We ran rSCAN on PbSn2HgSe4 (space group Cmmm) and found that its electronic density of states near the Fermi level (within about 0.2 eV) is 0.115 states/eV per atom. We ran vdW-DF3-opt1 on GaPdPt2Sc4 (space group R-3m, no. 166) and found that its electronic density of states near the Fermi level (within about 0.2 eV) is 0.604 states/eV per atom. When MgRh5P (space group P4/mmm) (on the lattice of MgPt5P) is calculated with optB86b-vdW, the electronic density of states near the Fermi level (within about 0.2 eV) is 1.140 states/eV per atom. When AgRu (space group R-3m) is calculated with DFT-HSE06, the electronic density of states near the Fermi level (within about 0.2 eV) is 0.894 states/eV per atom and the average band velocity magnitude at EF is 6.046 10⁵ m/s. We ran DFT-r2SCAN on Ag2Pt6Zn (space group Fmmm, no. 69) and found that its electronic density of states near the Fermi level (within about 0.2 eV) is 0.845 states/eV per atom. We ran DFT-r2SCAN on AlRhRu (space group Fmmm, no. 69) and found that its electronic density of states near the Fermi level (within about 0.2 eV) is 0.783 states/eV per atom. We ran DFT-PBEsol on CuN3Pr2 (space group Immm, no. 71) and found that its electronic density of states near the Fermi level (within about 0.2 eV) is 2.197 states/eV per atom, its spin polarisation near the Fermi level is 90.52 % and its largest single-site spin moment (m_max) is 1.461 μ_B. When TaPbSe2 (space group P63/mmc) is calculated with r2SCAN+SOC, the electronic density of states near the Fermi level (within about 0.2 eV) is 0.458 states/eV per atom.